Computed values

We ran PBEsol on MnOsAl (space group P4/nmm) and found that its energy of formation is -0.2 eV/atom.